DFT results

Q: What does hybrid DFT (HSE06) give for LiNaPb2BrCl5 [P1]?
A: The volume is 28.1 Å³ per atom.